Calculated properties

[a collision-limit estimate on ωB97M(2)//PBE0-D3(BJ) with Lindemann falloff] gas-phase reaction Zn(C2H5)Br → ZnBr + C2H5 (remark: not checked against measurements): decadic logarithm of the maximum rate coefficient in s⁻¹ at 300 °C in 100 Pa of N2 = -8.4
[a collision-limit estimate on PBE0-D3(BJ) with Lindemann falloff] gas-phase reaction CH3C(CH3)2CH3 → CH3C(CH3)CH3 + CH3 (remark: not checked against measurements): decadic logarithm of the maximum rate coefficient in s⁻¹ at 300 °C in 100 Pa of N2 = -10.9
[a collision-limit estimate on ωB97M-V//PBE0-D3(BJ) with Lindemann falloff] gas-phase reaction Al(N(CH3)2)2I → Al(N(CH3)2)I + N(CH3)2 (remark: not checked against measurements): decadic logarithm of the maximum rate coefficient in s⁻¹ at 300 °C in 100 Pa of N2 = -14.7
[a collision-limit estimate on ωB97M(2)//PBE0-D3(BJ) with Lindemann falloff] the gas-phase reaction Zn(iPr-amd)(C2H5) → Zn(C2H5) + iPr-amd, iPr-amd: N,N'-diisopropylacetamidinate (remark: not checked against measurements): decadic logarithm of the maximum rate coefficient in s⁻¹ at 300 °C in 100 Pa of N2 = -13.8
[a collision-limit estimate on PBE0-D3(BJ) with Lindemann falloff] gas-phase reaction SiI(CH3)3 → Si(CH3)3 + I (remark: not checked against measurements): decadic logarithm of the maximum rate coefficient in s⁻¹ at 300 °C in 100 Pa of N2 = -13.5
[a collision-limit estimate on ωB97M-V//PBE0-D3(BJ) with Lindemann falloff] the gas-phase reaction CH3CH2CH3 → C2H5 + CH3 (remark: not checked against measurements): decadic logarithm of the maximum rate coefficient in s⁻¹ at 300 °C in 100 Pa of N2 = -14.4
[a collision-limit estimate on ωB97M-V//PBE0-D3(BJ) with Lindemann falloff] gas-phase reaction Rh(MeCp)(chd) → Rh(MeCp) + chd, chd: 1,3-cyclohexadiene (remark: not checked against measurements; unsure, as CCSD(T) disagrees; the products need a change of spin): decadic logarithm of the maximum rate coefficient in s⁻¹ at 300 °C in 100 Pa of N2 = -7.5
[transition-state theory on PBE0-D3(BJ) with Lindemann falloff] gas-phase reaction Ni(Me-amd)2 → Ni(CH3NC(CH3)NCH2) + HMe-amd, HMe-amd: N,N'-dimethylacetamidine, Me-amd: N,N'-dimethylacetamidinate (remark: the same calculation in ωB97M-V missed its lab check on main-group rates; the saddle lies below the separated products; a ground state's spin is unsure; a bond opens before this saddle, over an unknown barrier): decadic logarithm of the maximum rate coefficient in s⁻¹ at 300 °C in 100 Pa of N2 = -6.6
[a collision-limit estimate on ωB97M(2)//PBE0-D3(BJ) with Lindemann falloff] gas-phase reaction MoOBr3 → MoOBr2 + Br (remark: not checked against measurements): decadic logarithm of the maximum rate coefficient in s⁻¹ at 300 °C in 100 Pa of N2 = -9.4
[a collision-limit estimate on r2SCAN-D4//PBE0-D3(BJ) with Lindemann falloff] gas-phase reaction Ir(CH2CHCH2)(CO)3 → Ir(CH2CHCH2)(CO)2 + CO (remark: not checked against measurements): decadic logarithm of the maximum rate coefficient in s⁻¹ at 300 °C in 100 Pa of N2 = 6.1
[a collision-limit estimate on r2SCAN-D4//PBE0-D3(BJ) with Lindemann falloff] gas-phase reaction PhEt → cyclo[C(CHCH3)CHCHCHCHCH] + H, PhEt: ethylbenzene (remark: not checked against measurements): decadic logarithm of the maximum rate coefficient in s⁻¹ at 300 °C in 100 Pa of N2 = -13.8
[a collision-limit estimate on ωB97M-V//PBE0-D3(BJ) with Lindemann falloff] gas-phase reaction SiH2Br2 → SiH2Br + Br (remark: not checked against measurements): decadic logarithm of the maximum rate coefficient in s⁻¹ at 300 °C in 100 Pa of N2 = -19.9